Calculated properties

When tetragonal Ba2F2Te (I4/mmm) (at a temperature of 300 K) is calculated with r2SCAN+rVV10, the upper cut-off frequency enclosing 50% of the integrated spectral thermal conductivity κ(ω) for 100 nm grains is 64 1/cm and the upper cut-off frequency enclosing 90% of the integrated spectral thermal conductivity κ(ω) for 100 nm grains is 202 1/cm.
We ran r2SCAN+U on triclinic C6Ca3Fe2MgO18 (P-1) (at a temperature of 300 K) and found that its upper cut-off frequency enclosing 50% of the integrated spectral thermal conductivity κ(ω) for 100 nm grains is 89 1/cm and its upper cut-off frequency enclosing 90% of the integrated spectral thermal conductivity κ(ω) for 100 nm grains is 199 1/cm.
We ran r2SCAN on orthorhombic O4PbSr2 (Pbam) (at a temperature of 300 K) and found that its upper cut-off frequency enclosing 50% of the integrated spectral thermal conductivity κ(ω) for 100 nm grains is 74 1/cm and its upper cut-off frequency enclosing 90% of the integrated spectral thermal conductivity κ(ω) for 100 nm grains is 176 1/cm.
We ran r2SCAN+U on hexagonal Mn3O8Sn (P63mc) (at a temperature of 300 K) and found that its upper cut-off frequency enclosing 50% of the integrated spectral thermal conductivity κ(ω) for 100 nm grains is 104 1/cm and its upper cut-off frequency enclosing 90% of the integrated spectral thermal conductivity κ(ω) for 100 nm grains is 274 1/cm.
We ran r2SCAN on NaLuSiO4 (Pnma) (at 300 K) and found that its upper cut-off frequency enclosing 50% of the integrated spectral thermal conductivity κ(ω) for 100 nm grains is 77 1/cm and its upper cut-off frequency enclosing 90% of the integrated spectral thermal conductivity κ(ω) for 100 nm grains is 201 1/cm.
When tetragonal AgAs2La2MnO2 (P-4m2) (at a temperature of 300 K) is calculated with r2SCAN, the upper cut-off frequency enclosing 50% of the integrated spectral thermal conductivity κ(ω) for 100 nm grains is 80 1/cm and the upper cut-off frequency enclosing 90% of the integrated spectral thermal conductivity κ(ω) for 100 nm grains is 358 1/cm.
We ran r2SCAN on monoclinic AgF3Pd (P21/m) (at a temperature of 300 K) and found that its upper cut-off frequency enclosing 50% of the integrated spectral thermal conductivity κ(ω) for 100 nm grains is 57 1/cm and its upper cut-off frequency enclosing 90% of the integrated spectral thermal conductivity κ(ω) for 100 nm grains is 383 1/cm.
We ran r2SCAN on trigonal Ba3HfO9Sn2 (P-3m1) (at a temperature of 600 K) and found that its upper cut-off frequency enclosing 50% of the integrated spectral thermal conductivity κ(ω) for 100 nm grains is 86 1/cm and its upper cut-off frequency enclosing 90% of the integrated spectral thermal conductivity κ(ω) for 100 nm grains is 303 1/cm.
When CaLa2PtO6 (P21/c) (at 600 K) is calculated with r2SCAN, the upper cut-off frequency enclosing 50% of the integrated spectral thermal conductivity κ(ω) for 100 nm grains is 58 1/cm and the upper cut-off frequency enclosing 90% of the integrated spectral thermal conductivity κ(ω) for 100 nm grains is 162 1/cm.
We ran r2SCAN on trigonal ordered ZnSe0.8S0.2 (P3m1) (at a temperature of 300 K) and found that its upper cut-off frequency enclosing 50% of the integrated spectral thermal conductivity κ(ω) for 100 nm grains is 63 1/cm and its upper cut-off frequency enclosing 90% of the integrated spectral thermal conductivity κ(ω) for 100 nm grains is 117 1/cm.
When orthorhombic GeO (P212121) (at a temperature of 300 K) is calculated with r2SCAN, the upper cut-off frequency enclosing 50% of the integrated spectral thermal conductivity κ(ω) for 100 nm grains is 55 1/cm and the upper cut-off frequency enclosing 90% of the integrated spectral thermal conductivity κ(ω) for 100 nm grains is 183 1/cm.
We ran r2SCAN on monoclinic Cu2Na2O6Te (C2/m) (at a temperature of 600 K) and found that its upper cut-off frequency enclosing 50% of the integrated spectral thermal conductivity κ(ω) for 100 nm grains is 84 1/cm and its upper cut-off frequency enclosing 90% of the integrated spectral thermal conductivity κ(ω) for 100 nm grains is 253 1/cm.
We ran r2SCAN+rVV10 on monoclinic La4N2Te3 (C2/m) (at a temperature of 300 K) and found that its upper cut-off frequency enclosing 50% of the integrated spectral thermal conductivity κ(ω) for 100 nm grains is 55 1/cm and its upper cut-off frequency enclosing 90% of the integrated spectral thermal conductivity κ(ω) for 100 nm grains is 303 1/cm.
When tetragonal Bi2GdIO4 (P4/mmm) (at a temperature of 300 K) is calculated with r2SCAN, the upper cut-off frequency enclosing 50% of the integrated spectral thermal conductivity κ(ω) for 100 nm grains is 70 1/cm and the upper cut-off frequency enclosing 90% of the integrated spectral thermal conductivity κ(ω) for 100 nm grains is 291 1/cm.
We ran r2SCAN on Ba2Cu(PO4)2 (C2/m) (at 300 K) and found that its upper cut-off frequency enclosing 50% of the integrated spectral thermal conductivity κ(ω) for 100 nm grains is 60 1/cm and its upper cut-off frequency enclosing 90% of the integrated spectral thermal conductivity κ(ω) for 100 nm grains is 193 1/cm.
When monoclinic AsSe2 (C2) (at a temperature of 300 K) is calculated with r2SCAN+rVV10, the upper cut-off frequency enclosing 50% of the integrated spectral thermal conductivity κ(ω) for 100 nm grains is 37 1/cm and the upper cut-off frequency enclosing 90% of the integrated spectral thermal conductivity κ(ω) for 100 nm grains is 105 1/cm.
When KCdZn2(BO3)2F (P-31c) (at 300 K) is calculated with r2SCAN, the upper cut-off frequency enclosing 50% of the integrated spectral thermal conductivity κ(ω) for 100 nm grains is 57 1/cm and the upper cut-off frequency enclosing 90% of the integrated spectral thermal conductivity κ(ω) for 100 nm grains is 203 1/cm.
When BiScSe3 (P21/m) (at 600 K) is calculated with r2SCAN+rVV10, the upper cut-off frequency enclosing 50% of the integrated spectral thermal conductivity κ(ω) for 100 nm grains is 38 1/cm and the upper cut-off frequency enclosing 90% of the integrated spectral thermal conductivity κ(ω) for 100 nm grains is 141 1/cm.
We ran r2SCAN+rVV10 on triclinic Au2BaS3SeSn (P1) (at a temperature of 300 K) and found that its upper cut-off frequency enclosing 50% of the integrated spectral thermal conductivity κ(ω) for 100 nm grains is 30 1/cm and its upper cut-off frequency enclosing 90% of the integrated spectral thermal conductivity κ(ω) for 100 nm grains is 75 1/cm.
We ran r2SCAN on orthorhombic NbO3Sr (at a temperature of 600 K) and found that its upper cut-off frequency enclosing 50% of the integrated spectral thermal conductivity κ(ω) for 100 nm grains is 168 1/cm and its upper cut-off frequency enclosing 90% of the integrated spectral thermal conductivity κ(ω) for 100 nm grains is 436 1/cm.
We ran r2SCAN+rVV10 on 3R-MoTe2 (R3m) (at 300 K) and found that its upper cut-off frequency enclosing 50% of the integrated spectral thermal conductivity κ(ω) for 100 nm grains is 65 1/cm and its upper cut-off frequency enclosing 90% of the integrated spectral thermal conductivity κ(ω) for 100 nm grains is 103 1/cm.
We ran r2SCAN on rhombohedral GaInMg3O6 (R3m) (at a temperature of 300 K) and found that its upper cut-off frequency enclosing 50% of the integrated spectral thermal conductivity κ(ω) for 100 nm grains is 140 1/cm and its upper cut-off frequency enclosing 90% of the integrated spectral thermal conductivity κ(ω) for 100 nm grains is 310 1/cm.
When orthorhombic Al2S4Sr (Fddd) (at a temperature of 300 K) is calculated with r2SCAN, the upper cut-off frequency enclosing 50% of the integrated spectral thermal conductivity κ(ω) for 100 nm grains is 58 1/cm and the upper cut-off frequency enclosing 90% of the integrated spectral thermal conductivity κ(ω) for 100 nm grains is 235 1/cm.
We ran r2SCAN+rVV10 on orthorhombic Ba2GaTe5Y (Cmc21) (at a temperature of 300 K) and found that its upper cut-off frequency enclosing 50% of the integrated spectral thermal conductivity κ(ω) for 100 nm grains is 38 1/cm and its upper cut-off frequency enclosing 90% of the integrated spectral thermal conductivity κ(ω) for 100 nm grains is 88 1/cm.